r2SCAN+rVV10 gives the antipolar Pbca phase of Hf0.5Zr0.5O2 with Pb substituted on 3.12% of the cation sites and 1.56% of the O sites vacant for charge compensation (stress-free, Zr16Hf15PbO63 SQS supercell, one configuration) (remark: not checked against measurements) an E − E_Pca2_1 of -12.6 meV per formula unit.
LDA gives antipolar orthorhombic HfO2 (space group Pbca) in which gadolinium substitutes for 3.12% of the cations and fluorine for 1.56% of the anions (stress-free, Hf31GdO63F SQS supercell, one configuration) (remark: not checked against measurements) an E − E_Pca2_1 of -17.1 meV per formula unit.
PBEsol gives monoclinic (P21/c) ZrO2 with Sc on 12.5% of the cation sites and Ta on 12.5% of the cation sites (stress-free, one quasi-random Zr24Sc4Ta4O64 cell) (remark: not checked against measurements) an E − E_Pca2_1 of -54.5 meV per formula unit.
LDA predicts that tetragonal (P42/nmc) ZrO2 co-doped with 12.5 at.% Ga and 12.5 at.% Ta (cation basis) (stress-free, Zr24Ga4Ta4O64 SQS supercell, one configuration) (remark: the same calculation in r2SCAN+rVV10 missed its lab check) has an E − E_Pca2_1 of -25.0 meV per formula unit.
r2SCAN+rVV10 gives antipolar orthorhombic (Pbca) HfO2 with La on 3.12% of the cation sites, Al on 3.12% of the cation sites and compensating vacancies on 1.56% of the O sites (stress-free, one quasi-random Hf30LaAlO63 cell) (remark: not checked against measurements) an E − E_Pca2_1 of -21.2 meV per formula unit.
r2SCAN+rVV10 gives P21/c HfO2 with 18.8% of the cations replaced by Dy, charge-balanced by O vacancies at 4.69% site concentration (stress-free, Hf26Dy6O61 SQS supercell, one configuration) (remark: not checked against measurements; the polar phase is strongly distorted) an E − E_Pca2_1 of 0.7 meV per formula unit.
r2SCAN+rVV10 gives the antipolar Pbca phase of Hf0.5Zr0.5O2 with Ba substituted on 9.38% of the cation sites and 4.69% of the O sites vacant for charge compensation (stress-free, Zr15Hf14Ba3O61 SQS supercell, one configuration) (remark: not checked against measurements; a more distorted form of the stress-free polar phase is lower) an E − E_Pca2_1 of -17.1 meV per formula unit.
PBEsol predicts that V-doped m-HfO2 (space group P21/c), 12.5% V and 3.12% charge-compensating vacancies on the cation sites (stress-free, Hf27V4O64 SQS supercell, one configuration) (remark: not checked against measurements) has an E − E_Pca2_1 of -63.6 meV per formula unit.